DFT results

r2SCAN run on anti-Ruddlesden–Popper Ca4Bi2O (remark: doubtful: it includes the strain energy of another functional's geometry) finished: formation energy = -1.73 eV per atom
PBE run on cubic ZrNF [F-43m] (remark: doubtful: it includes the strain energy of another functional's geometry) finished: formation energy = -2.28 eV per atom
PET-MAD-S 1.6 (machine-learned potential) run on hexagonal TiP [P6_3/mmc] finished: formation energy = -1.32 eV per atom; vs experiment: formation enthalpy -282.8 kJ/mol (298 K)
r²SCAN+rVV10 run on L12 MnPt3 (remark: doubtful: it includes the strain energy of another functional's geometry) finished: formation energy = -0.52 eV per atom
RPBE run on tetragonal Mn2CdSi [P4/mmm] (remark: doubtful: it includes the strain energy of another functional's geometry) finished: formation energy = 0.02 eV per atom
rev-vdW-DF2 run on BN [Fmm2], sheet, 1 layer finished: formation energy = -1.31 eV per atom
r2SCAN run on tetragonal MgNi2O4 [I4_1/a] finished: formation energy = -1.65 eV per atom
PBEsol run on orthorhombic Ca8Bi4SO [Cmmm] finished: formation energy = -1.41 eV per atom